[revTPSS] CsDyZnTe₃ (Cmcm, #63): formation energy = -1.12 eV per atom